{"compound": "MnCo3Ga2", "space_group": "P-3m1", "method": "r²SCAN + spin-orbit coupling", "magnetic anisotropy constant [MJ/m³]": -0.11, "magnetic anisotropy energy [meV per magnetic atom]": -0.012}
{"compound": "KNaMoBr6", "space_group": "P-31c", "method": "r²SCAN + spin-orbit coupling", "magnetic anisotropy constant [MJ/m³]": -2.86, "magnetic anisotropy energy [meV per magnetic atom]": -5.3}
{"compound": "MnPd8Au2", "space_group": "C2/m", "system": "197Au Mössbauer spectrum", "method": "r2SCAN meta-GGA", "quadrupole splitting (Au) [mm/s]": 0.09, "field gradient Vzz (Au) [×10²¹ V/m²]": 0.75, "field gradient's asymmetry (Au)": 0.70}
{"compound": "CaSn2F6", "space_group": "P-1", "system": "interstitial hydrogen atom (H(i))", "method": "r²SCAN+rVV10 with HSE06 band edges", "zero phonon line (hole capture at charge -1) [eV]": 2.16, "relaxation energy (hole capture at charge -1) [eV]": 1.13, "mean phonon energy (hole capture at charge -1) [meV]": 42, "lower bound on the Huang Rhys factor (hole capture at charge -1)": 27.1, "classical barrier to nonradiative capture (hole capture at charge -1) [eV]": 0.23, "emission peak if radiative (hole capture at charge -1) [eV]": 1.03}
{"compound": "Mg4P6ON12", "space_group": "I-43m", "system": "calculated at 300 K", "method": "r2SCAN meta-GGA", "frequency below which heat is carried in 100 nm grains (50%) [cm-1]": 133, "frequency below which heat is carried in 100 nm grains (90%) [cm-1]": 347}
{"compound": "amorphous Al2O3", "system": "Bi on Al's site, mean over sites", "method": "HSE06 hybrid DFT", "remark": "this method failed its lab check; a learned potential made the glass", "transition level above valence band (+2/0) [eV]": 0.91}
{"compound": "gunningite (ZnSO4·H2O)", "system": "calculated at 300 K", "method": "r2SCAN meta-GGA", "median free path (heat carriers) [nm]": 11, "median lifetime (heat carriers) [ps]": 4.2}
{"compound": "C4H5LiO2", "space_group": "C2/c", "system": "mobile holes (h⁺)", "method": "HSE06 + spin-orbit coupling", "Seebeck coefficient at 900 K (doping 1e+21 per cm³) [μV/K]": 155}